{"compound": "monoclinic SnSi3C2Ge2", "space_group": "Pm, no. 6", "system": "+0.8% equibiaxial strain in (010)", "method": "r²SCAN", "cell volume per atom [Å³ per atom]": 16.8}
{"compound": "rhombohedral Mg2TiSiO6", "space_group": "R3, no. 146", "system": "at 9 GPa", "method": "GGA-PBE", "relative change in volume ΔV/V0 [%]": -4.614}
{"compound": "orthorhombic In3P2As", "space_group": "Imm2, no. 44", "method": "PET-OMAD-S+D3(BJ) (machine-learned potential)", "heat of formation [eV atom⁻¹]": -0.14}
{"compound": "rhombohedral NaScF4 (sodium tetrafluoroscandate)", "space_group": "R-3m, no. 166", "method": "GGA-PBE", "Voigt–Reuss–Hill shear modulus [GPa]": 28.86, "E_VRH [GPa]": 74.73, "elastic stiffness c11 [GPa]": 113.3, "elastic stiffness c12 [GPa]": 60.68, "elastic stiffness c13 [GPa]": 33.05}
{"compound": "orthorhombic V2O5 (divanadium pentoxide)", "space_group": "Pbam, no. 55", "system": "in the Ta2O5 lattice", "measured": "unstrained V2O5 (Pmmn): band gap = 2.34 eV", "method": "r2SCAN0", "remark": "doubtful: a control may not isolate what it is meant to, or may not be quite as described", "calculated E_gap [eV]": 2.72}
{"compound": "cubic CsPbI3 (caesium lead triiodide)", "space_group": "Pm-3m, no. 221", "method": "LDA (VWN)", "calculated E_gap [eV]": 1.18}
{"compound": "trigonal W2NbCrN4", "space_group": "P3m1, no. 156", "system": "+2% equibiaxial strain in (0001)", "method": "r2SCAN+rVV10", "calculated E_gap [eV]": 0.00}
{"compound": "Sn7ZnO8", "space_group": "Cm", "system": "+1% uniaxial strain along [100]", "method": "rev-vdW-DF2", "a [Å]": 5.274, "lattice parameter b [Å]": 4.467, "cell length c [Å]": 23.43, "ρ_calc [g/cm3]": 6.192, "mean nearest-neighbor separation [Å]": 2.139, "distance from tin to the closest atom in its first coordination shell [Å]": 2.143}